Formula	Space group	Case	Theory	Surface energy [J/m²]
NaSr₃Fe₈As₈	#12	(111̄) slab	r2SCAN meta-GGA	0.66